Simulation summary

Crystal & Symmetry & Case & Functional & Remark & WF [eV] \\
\hline
ScPtPdIn & F-43m & (110)-oriented surface, 9.2 Å slab & HISS+SOC & - & 4.17 \\
ScPdNiGa & F-43m & (110)-oriented surface, 8.7 Å slab & DFT-HSE06 & - & 3.89 \\
La$_2$PdAl$_6$ & - & (10-10)-oriented film, thickness ≈ 10 Å, indices referred to the ordered cell & MS0 & - & 3.05 \\
YZn$_2$Ge$_2$ & Cmcm & (001)-oriented surface, 7.9 Å slab & SG4 & - & 3.89 \\
Ag$_2$CuIn$_4$ & C2/m & (100)-oriented surface, 11.9 Å slab & DFT-PBEsol & doubtful & 3.97 \\
La$_3$PdGe$_3$ & Imm2 & (010)-oriented surface, 10.8 Å slab & DFT-PBEsol & - & 3.48 \\
Fe$_2$CoNi & Pmmm & (110)-oriented surface, 6.1 Å slab & DFT-r2SCAN & - & 4.97 \\
TiPdIn & - & (10-10)-oriented film, ~8 Å thick, outermost In replaced by Mg & DFT-HSE06 & - & 3.99 \\
LaRu2GeP & I4mm & (100) surface, 8.3 Å film & DFT-HSE06 & - & 4.03 \\
Y$_3$PSb$_2$ & I4/mmm & (100)-oriented surface, 8.4 Å slab & DFT-r2SCAN & - & 3.77 \\
TaWMo$_2$ & Immm & (100)-oriented surface, 11.1 Å slab & DFT-HSE06 & - & 4.06 \\
ordered GaTe$_{0.375}$Se$_{0.625}$ & - & As dopant on a Se site (As$_\text{Se}$) (site 1 of 5) in a sheet, 20% As doping & DFT-HSE06 & doubtful & 5.65 \\
PtBiSb & P2$_1$3 & (001)-oriented surface, 9.9 Å slab & DFT (LDA) & - & 4.66 \\
SrCu$_2$As$_2$ & P4/nmm & (100)-oriented surface, 6.4 Å slab & DFT-r2SCAN & - & 4.11 \\
V8Ir & I4/mmm & (110) surface, 6.3 Å film & DFT-r2SCAN & - & 4.85 \\
Ti3W4 & R-3m & (0001) surface, 12.7 Å film & r²SCAN+SOC & - & 4.54 \\